First-principles data

Mn3S2Se [I-4m2], -1.2% biaxial strain in the (001) plane; LDA (remark: not the ground state; doubtful); DOS within ~0.2 eV of EF 0.199 states/eV per atom; near-EF spin polarization -26.07 %
europium aluminum silicide EuAl2Si2 [P-3m1], ε = +1.5% along [0001], all other strain components zero; r2SCAN (remark: doubtful); DOS within ~0.2 eV of EF 0.513 states/eV per atom; near-EF spin polarization 78.40 %
rutile WO2 [P42/mnm]; LDA+U; DOS within ~0.2 eV of EF 0.246 states/eV per atom
Ru2GeSi [Pmn21], (001)-plane biaxial strain: -0.5%; PBEsol; DOS within ~0.2 eV of EF 0.708 states/eV per atom; E(ε) − E(0) 0.864 meV per atom; average of the two in-plane principal stresses (tension taken as positive) -1.803 GPa